| Crystal | Case | Theory | Remark | Result |
|---|---|---|---|---|
| perovskite superlattice with SrTiO3 and LaScO3 layered parallel to the (111) plane | period of 3 + 1 cation planes, relaxed to zero stress, space group P1, axes a_pc ≤ b_pc ≤ c_pc | PBEsol on r²SCAN+rVV10 geometries | not checked against measurements; its symmetry isn't settled | mean Born effective charge of Sr along a 2.49 e; mean Born effective charge of Sr along b 2.55 e; mean Born effective charge of Sr along c 2.57 e; mean Born effective charge of La along a 4.15 e; mean Born effective charge of La along b 4.30 e; mean Born effective charge of La along c 4.32 e |
| perovskite-phase SrTiO3 with Ca occupying 4 of the Sr sites in 8 formula units | one SQS realization, cell and positions fully optimized at 0 GPa, Pmm2, axes a_pc ≤ b_pc ≤ c_pc | PBEsol on r²SCAN+rVV10 geometries | not checked against measurements | mean Born effective charge of Sr along a 2.47 e; mean Born effective charge of Sr along b 2.54 e; mean Born effective charge of Sr along c 2.67 e; mean Born effective charge of Ca along a 2.58 e; mean Born effective charge of Ca along b 2.52 e; mean Born effective charge of Ca along c 2.49 e |
| perovskite SrTiO3:In,F (1 In_Ti + 1 F_O per 8 f.u.) | lowest-energy config. found, stress = 0, SG P1, pseudocubic a ≤ b ≤ c | PBEsol on r²SCAN+rVV10 geometries | not checked against measurements | mean Born effective charge of Sr along a 2.52 e; mean Born effective charge of Sr along b 2.53 e; mean Born effective charge of Sr along c 2.56 e; mean Born effective charge of Ti along a 6.54 e; mean Born effective charge of Ti along b 6.63 e; mean Born effective charge of Ti along c 6.14 e |
| perovskite-phase SrHfO3 with Ca occupying 4 of the Sr sites in 8 formula units | single SQS, zero stress, space group Pm, pseudocubic axes a ≤ b ≤ c | PBEsol on r²SCAN+rVV10 geometries | not checked against measurements | mean Born effective charge of Sr along a 2.43 e; mean Born effective charge of Sr along b 2.54 e; mean Born effective charge of Sr along c 2.44 e; mean Born effective charge of Ca along a 2.42 e; mean Born effective charge of Ca along b 2.40 e; mean Born effective charge of Ca along c 2.59 e |
| Sr-doped rock-salt MgO (2 Sr replacing Mg in 16 formula units) | one quasi-random cell, stress-free, space group Fmmm, pseudocubic axes a ≤ b ≤ c | PBEsol on r²SCAN+rVV10 geometries | not checked against measurements | mean Born effective charge of Sr along a 2.46 e; mean Born effective charge of Sr along b 2.46 e; mean Born effective charge of Sr along c 2.38 e; mean Born effective charge of Mg along a 2.01 e; mean Born effective charge of Mg along b 2.01 e; mean Born effective charge of Mg along c 2.02 e |
| perovskite-phase SrTiO3 with Zr occupying 1 of the Ti sites in 4 formula units | epitaxial (111) film, misfit strain -2%, P1 symmetry, a ≤ b ≤ c in pseudocubic notation | PBEsol on r²SCAN+rVV10 geometries | not checked against measurements; for one orientation of the dopants | mean Born effective charge of Sr along a 2.48 e; mean Born effective charge of Sr along b 2.52 e; mean Born effective charge of Sr along c 2.59 e; mean Born effective charge of Zr along a 6.52 e; mean Born effective charge of Zr along b 6.47 e; mean Born effective charge of Zr along c 6.60 e |
| perovskite-phase SrTiO3 with Hf occupying 1 of the Ti sites in 4 formula units | (111) film clamped to the lattice of SrRuO3, space group P1, pseudocubic axes a ≤ b ≤ c | PBEsol on r²SCAN+rVV10 geometries | not checked against measurements; for one orientation of the dopants | mean Born effective charge of Sr along a 2.50 e; mean Born effective charge of Sr along b 2.51 e; mean Born effective charge of Sr along c 2.60 e; mean Born effective charge of Hf along a 6.40 e; mean Born effective charge of Hf along b 6.39 e; mean Born effective charge of Hf along c 6.53 e |
| RP-phase Sr4Ti3O10 | pseudomorphic (001) layer, in-plane strain ε_xx = ε_yy = +0.5%, I4/mmm, indexed on the ideal RP cell with b ≥ a | PBEsol on r²SCAN+rVV10 geometries | not checked against measurements | mean Born effective charge of Sr along a 2.46 e; mean Born effective charge of Sr along b 2.46 e; mean Born effective charge of Sr along c 2.67 e; mean Born effective charge of Ti along a 7.09 e; mean Born effective charge of Ti along b 7.09 e; mean Born effective charge of Ti along c 6.26 e |